| compound | space group | system | functional | remark | result |
|---|---|---|---|---|---|
| inverse Heusler Fe₂CoSi | - | V_Co×, 32-atom cell, from the pure elements | r²SCAN+rVV10 | doubtful: it includes the strain energy of another functional's geometry | formation energy E_f 1.91 eV |
| Ti₈Nb | I4/mmm, no. 139 | (110) facet, 6.1 Å film | vdW-DF3-opt1 | - | electronic density of states near the Fermi level (within about 0.2 eV) 2.098 states/eV per atom |
| In₃Zn₂Ga₁₀P₁₅ | P1, no. 1 | far pair | GGA-PBEsol | doubtful | pair binding energy (negative = bound) 0.037 eV |
| MgSnBi₂ | I4̄2d, no. 122 | (110) facet, 7.1 Å film | HSE | - | calculated E_g 0.47 eV |